Within r2SCAN on HSE06 geometries, Mg incorporated on the Zr sublattice in monoclinic zirconia (charge -1, spin 1/2, about C1 symmetry, nucleus: Zr with 7 O at 2.05 to 2.25 Å, 2.25 Å from the atom with the most spin) (remark: this charge is never the stable one; the isotropic part lacks core polarization; in a test radical the isotropic part was over 25% off the all-electron value) is found to have an axial ⁹¹Zr hyperfine coupling b (A∥ = a + 2b) of 0.54 MHz.